| formula | space group | case | method | formation energy [eV] |
|---|---|---|---|---|
| In5GaSe4S2 | P3m1 | neutral S vacancy (site 2 of 2), 36-atom cell, from the pure elements | rVV10 | 2.50 |